Computed values

With PBE+D3(BJ), we obtain for a 2D sheet of As1 P1 S3 (space group No. 14) (N = 2 layers) a cleavage energy of 0.36 J/m².
Calculations on the (110) facet of antifluorite Li2O (13.1 Å thick) with vdW-DF-cx yield an electron affinity of 1.13 eV.